Formula; Symmetry; Theory; Density [g/cm³]; Mean distance to the nearest neighbour [Å]; Lattice constant a [Å]; Lattice constant c [Å]; Mean distance from the Sr site to its 12 nearest neighbours [Å]
O6PbSr2Zr; No. 123; GGA-PBEsol; 6.489; 2.246; 4.185; 8.322; 2.954